Calculated properties

- AgAu2TlTiS4 [P-42m, No. 111]: PBEsol cell volume per atom 24.1 Å³/atom
- In2Al3N5 [R3m, No. 160]: r2SCAN+D3(BJ) cell volume per atom 12.3 Å³/atom